Computed values

Calculations on a Ga atom (bonded to 4 O at 1.80 to 1.86 Å) in amorphous In-Ga-O with In:Ga = 1:5 (pristine structure from quench run 5) with HSE06 on r²SCAN geometries (remark: such values missed their lab check; a learned potential made the glass) yield a quadrupole coupling C_Q of ⁷¹Ga of 11.2 MHz.